non-crystalline InGaZnO4 formed by cooling at 270 kelvin per picosecond, O atom (bonded to 3 In; to 3 In and 1 Ga without the defect; 2.08 Å from the defect) at an O vacancy (charge +2; the missing O was bonded to 3 In and 1 Ga; nearest metals In at 2.2 Å, In at 2.3 Å, Ga at 2.3 Å, In at 2.7 Å and In at 3.4 Å) by HSE06 on r2SCAN geometries (remark: such values missed their lab check; a learned potential made the glass; the structure isn't a minimum in HSE06) => quadrupole coupling C_Q of ¹⁷O 6.25 MHz